crystal & space group & case & functional & remark & electron effective mass [m_0] \\
\hline
Mo$_{2}$SSe$_{3}$ & - & freestanding sheet & GFN1-xTB (tight binding) & - & 0.58 \\
Cd$_{4}$Zn$_{3}$SeTe$_{6}$ & R3m & - & PBEsol+U & - & 0.06 \\
ScNbO$_{4}$ & P2$_{1}$ & - & DFT (PBEsol) & doubtful & 2.69 \\
orthorhombic MgSiN$_{2}$ & - & -3% isotropic strain within the (100) plane & DFT (PBEsol) & - & 0.37 \\
Sr$_{2}$HfSnO$_{6}$ & Fm$\bar{3}$m & cell parameters taken from Sr$_{2}$HfGeO$_{6}$ & r2SCAN+D3(BJ)-ATM & - & 0.56 \\
LaSiGeTaO$_{8}$ & I$\bar{4}$m2 & - & r2SCAN meta-GGA & doubtful & 2.34 \\
Al$_{3}$P$_{2}$As & P3m1 & - & r2SCAN meta-GGA & - & 0.33 \\
ZrSe$_{2}$ & - & freestanding sheet & r2SCAN meta-GGA & - & 0.42 \\